DFT results

r2SCAN + SOC run on C49 HfSi2 [No. 63] (remark: not checked against measurements) finished: ballistic conductance per area (across the (001) plane) = 0.406 ×10¹⁵ S/m², ballistic conductance per area (across the (100) plane) = 0.353 ×10¹⁵ S/m², ballistic conductance per area (across the (010) plane) = 0.216 ×10¹⁵ S/m², ballistic conductance per area (across the (110) plane) = 0.348 ×10¹⁵ S/m², ballistic conductance per area (across the (101) plane) = 0.376 ×10¹⁵ S/m², ballistic conductance per area (across the (011) plane) = 0.399 ×10¹⁵ S/m²